- NbHfSi2 (Pmmn): PET-OMAD-S (machine-learned potential) average volume per atom 16.4 Å3/atom
- WNbTe4, freestanding sheet, under an in-plane biaxial strain of +2%: CHGNet 0.3.0 (machine-learned potential) E_strain -9.177 meV per atom, average in-plane stress σ_2D (+ tensile, − compressive) -0.233 N/m
- Pb4C3Ge (P-4m2): r²SCAN average volume per atom 21.8 Å3/atom
- GaAlPSb (Pmm2): GGA-PBEsol (remark: doubtful: the gap is so narrow that the bands may be inverted) hole conductivity effective mass (directional harmonic mean) 0.149 m0
- CuAu-I AlInAs2, under biaxial strain of +1.2% in the (001) plane: MACE-MPA-0 (machine-learned potential) E_strain 1.496 meV per atom, mean biaxial stress (tension positive) 0.755 GPa
- Hf4ZrS2Se8 (P-3m1), at 4.5 GPa: GGA-PBEsol calculated band gap E_g 0.00 eV
- ZnGaAlO4 (R3m), [11-20], [1-100] shear strain component = +3.38%: LDA CBM effective mass 0.28 m0
- AgVOF4 (P2_1/c): PBE+U average volume per atom 15.5 Å3/atom
- Ga3As2Sb (I-4m2), at the lattice parameters of In3As2Sb: GGA-PBEsol avg. NN distance r_NN 2.683 Å, mean Ga-site bond distance (CN = 4) 2.702 Å
- La2Ag4TlCd (P4/mmm), [001], [110] shear strain component = +5.4%: vdW-DF-cx mean density of states in a window of roughly ±0.2 eV centred on E_F 0.662 states/eV per atom
- CoNiSi2Ge2 (R-3m): PET-OMat-S (machine-learned potential) formation energy from the elements -0.28 eV/atom
- Y2Sc2AlIn3N8 (P2), +1.5% uniaxial strain along [001]: r²SCAN calculated minimum vertical band gap 1.491 eV
- GeTi2O6 (C222): SevenNet-l3i5 (machine-learned potential) formation energy from the elements -2.55 eV/atom
- SiGe7 (Amm2): Tersoff (force field) lowest zone-centre optic mode frequency (negative when imaginary) 109.8 cm⁻¹
- NaGdSSe (R3m), under biaxial strain of +3% in the (0001) plane: GGA-PBEsol max. atomic spin moment m_s 6.771 Bohr magnetons, E_strain 12.73 meV per atom, mean biaxial stress (tension positive) 2.813 GPa
- CoAg2Cu (Pmm2), at 6 GPa: r²SCAN magnetization M 0.47 μ_B/atom
- Hf3MoC4 (Pm-3m): WC mean density of states in a window of roughly ±0.2 eV centred on E_F 0.347 states/eV per atom
- In2BSb3 (I-4m2): PET-OMAD-S (machine-learned potential) elastic stiffness coefficient c44 27.73 GPa
- Sn2Bi2SeTe4 (Cm): GGA-PBEsol formation energy from the elements -0.22 eV/atom
- K2NaCl3 (I4/mmm), under biaxial strain of -2% in the (001) plane: WC CBM effective mass 0.44 m0
- WVGe2Si2 (P4mm): GGA-PBEsol mean density of states in a window of roughly ±0.2 eV centred on E_F 0.342 states/eV per atom
- Hf3InN4 (Pm-3m): r²SCAN mean density of states in a window of roughly ±0.2 eV centred on E_F 0.258 states/eV per atom, isotropic shear modulus μ (Hill approximation) 122.8 GPa, E_Hill 314.3 GPa, elastic stiffness coefficient c11 472.4 GPa, elastic stiffness coefficient c12 120.0 GPa, elastic stiffness coefficient c44 96.12 GPa
- KLaHfTiO6 (F-43m): r²SCAN (remark: doubtful: it includes the strain energy of another functional's geometry) formation energy from the elements -3.45 eV/atom
- Y2TaAsO8 (Cm), -3% (100) biaxial strain, out-of-plane dimension fixed: GGA-PBE (remark: doubtful) hole conductivity effective mass (directional harmonic mean) 4.666 m0
- NbTiSSe3 (P3m1), at 3 GPa: GGA-PBE mean density of states in a window of roughly ±0.2 eV centred on E_F 0.492 states/eV per atom
- InGa2Al3As6 (Cm): PBE0@PBE calculated band gap E_g 2.32 eV
- HfTiS2Se2 (C2), at the lattice parameters of HfSnS2Se2: HSEsol calculated band gap E_g 2.12 eV
- rocksalt ScSe: WC mean density of states in a window of roughly ±0.2 eV centred on E_F 0.638 states/eV per atom, average electron speed at the Fermi level 6.293 10⁵ m/s
- NaCaBO3 (C2/c): r²SCAN formation energy from the elements -2.76 eV/atom
- Ga2PAs (P3m1): GGA-PBEsol (remark: without LO-TO splitting) top zone-centre optical mode 350 cm⁻¹
- B2 PdAl (Pm-3m), at 10 GPa: MEAM (force field) average volume per atom 12.5 Å3/atom
- ZrTiN2 (P-3m1), at the lattice parameters of ZrMoN2: GGA-PBE avg. NN distance r_NN 2.202 Å, mean Ti-site bond distance (CN = 6) 2.145 Å